First-principles data

## monoclinic IGZO (InGaZnO$_{4}$) [P2/m, monoclinic], Ga vacancy paired with W replacing In, row-ordered Ga/Zn, charge state -1, S = 1/2, In site with 6 O neighbors at an average distance of 2.19 Å, approximately C1 symmetry
HSE06 results
remark: sensitive to the k-mesh
total gallium spin population: 0.01 electrons
total indium spin population: 0.03 electrons
total oxygen spin population: 0.18 electrons
total tungsten spin population: 0.78 electrons
total zinc spin population: 0.01 electrons

## wurtzite GaN [P63mc], Ir on Ga's site, charge -1, spin 3/2, about C3v symmetry
DD-PBE0 on HSE06 geometries results
total gallium spin population: 0.20 electrons
total iridium spin population: 1.97 electrons
total nitrogen spin population: 0.83 electrons